SnAl2ZnN4 (P-42m, no. 111) by an optimally tuned hybrid (PBE-based) → optimally tuned α_SR 23.1 %, spread of the Wannier function used for tuning 1.49 Å²
wurtzite BN by r²SCAN → ε_∞ (r2SCAN) 4.46 [measured: BN (zincblende, F-43m): electronic permittivity = 4.5]
ZnNi2Hf (Fm-3m, no. 225) by r²SCAN → average volume per atom 13.6 Å³/atom
GaP (Pnnm), temperature: 300, bands: hse06, carriers: holes, doping: 19 by phonons at Γ and the response to a field (r²SCAN) → DC dielectric constant specified in the AMSET settings 11.1, effective polar optical phonon energy 48 meV
HgSrNaKSbAs (Pmc21, no. 26) by r²SCAN+rVV10 → volumetric mass density 5.29 g cm⁻³, decomposition energy (negative if stable) -8 meV atom⁻¹, cohesive energy 2.53 eV atom⁻¹
LiTaSe2 (R-3m), temperature: 300, bands: hse06, carriers: holes, doping: 19 by phonons at Γ and the response to a field (r²SCAN) → DC dielectric constant specified in the AMSET settings 16.1, effective polar optical phonon energy 40 meV
GaSiCN (P3m1) by HSE06 → calculated electronic band gap 4.12 eV
CaY3O2N2 (P4/mmm), compare: mixture by RPBE against the same mixture relaxed again → ΔE_RPBE vs. competing-phase mixture 71 meV atom⁻¹